Calculated properties

Ti5Si3 (space group P63/mcm), interstitial B, under 1 bar each of B2H6 and H2, if no compound forms
functional: RPBE on rescaled r²SCAN geometries
remark: not checked against measurements; beyond the dilute limit, so only a formal value
log₁₀ ceq (dissolved B atoms per host atom, T = 100 °C): 18.5
log₁₀ ceq (dissolved B atoms per host atom, T = 400 °C): 12.2
log₁₀ ceq (dissolved B atoms per host atom, T = 800 °C): 9.3

intermetallic Ru2Al3 (space group I4/mmm), B at an interstitial site, B2H6 and H2 partial pressures of 1 bar each, compound formation neglected
functional: RPBE on rescaled r²SCAN geometries
remark: not checked against measurements; beyond the dilute limit, so only a formal value
log₁₀ ceq (dissolved B atoms per host atom, T = 400 °C): -1.9
log₁₀ ceq (dissolved B atoms per host atom, T = 800 °C): 0.6